Calculated properties

r2SCAN+U gives Mg2MnO2(BO3) (Pbam) an average Bader volume of Mg of 4.5 Å³, an average Bader volume of Mn of 7.9 Å³, an average Bader volume of B of 1.5 Å³ and an average Bader volume of O of 13.4 Å³. r²SCAN predicts that Y3RuB7 (Cmcm) has an Y 4d contribution to N(E_F) in states per eV per Y atom of 0.47, a Ru 4d contribution to N(E_F) in states per eV per Ru atom of 0.41 and a B 2p contribution to N(E_F) in states per eV per B atom of 0.062. r²SCAN gives CoNi3Cu2 (P-3m1, #164) a mean atomic volume of 11 Å^3/atom. r2SCAN+U+rVV10 shifted to the HSE06 gap gives Rb2CrBrCl3 (Aea2) an index of refraction for a-polarized light (589 nm) of 1.98, a refractive index n_b at 589 nm of 1.98 and a refractive index along the c axis at 589 nm of 1.71. r²SCAN gives Hf2WCr3 (R-3m, #166) a hafnium 5d occupation number per atom of 3.0, a centroid of the occupied Hf 5d PDOS (E_F = 0) of -1.82 eV, a tungsten 5d occupation number per atom of 5.0, a centroid of the occupied W 5d PDOS (E_F = 0) of -2.35 eV, a chromium 3d occupation number per atom of 5.1 and a centroid of the occupied Cr 3d PDOS (E_F = 0) of -1.73 eV. r²SCAN gives UMoB4 (Cmmm, #65) a mean atomic volume of 11 Å^3/atom. r2SCAN+U predicts that nickel titanium oxide (NiTiO3) (P1, #1) has a bulk modulus B of 201 GPa. r²SCAN predicts that RbKPbO3 (C2/c, #15) has a K quadrupolar coupling magnitude of 3.69 MHz, a highest nuclear quadrupole resonance frequency of potassium of 1.87 MHz, a Pb-site V_zz of -27.8 ×10²¹ V/m² and an electric field gradient asymmetry η at the lead nucleus of 0.64. r²SCAN gives Ti6NiC4 (Cmcm, #63) a formation energy per atom of -0.8 eV per atom. HSE06 gives CsNi2F6 (Fd-3m, #227) a size of the largest magnetic moment inside any nickel atomic sphere of 1.44 μB. r²SCAN predicts that K3PuNb2O9 (P-3m1, #164) has a density of states effective mass for electrons of 25 m₀, a conduction band effective density of states N_c at room temperature of 3.2e+21 cm^-3, a separation between the lowest conduction band and the next one of the same spin of 0.38 eV, a hole effective mass of 5.7 m₀, a density-of-states mass m_d* for holes of 7.0 m₀ and an effective DOS N_v (T = 300 K) of 4.7e+20 cm^-3. r²SCAN gives EuNi5As3 (Cmcm) a europium 5d occupation number per atom of 1.9, a europium 4f occupation number per atom of 6.8, a centroid of the occupied Eu 4f PDOS (E_F = 0) of -0.44 eV, a nickel 3d occupation number per atom of 8.9, a centroid of the occupied Ni 3d PDOS (E_F = 0) of -2.15 eV and an arsenic 4s occupation number per atom of 1.6.